Computed values

Si at the Σ = 9 (114)[1-10] symmetric tilt grain boundary in fcc Rh, substituted for Rh, areal solute concentration 0.82 atoms/nm² | r2SCAN | minimum Si–Rh separation 2.49 Å | QTAIM (Bader) atomic charge of the Si solute 0.81 e | normal expansion relative to the clean grain boundary -0.01 Å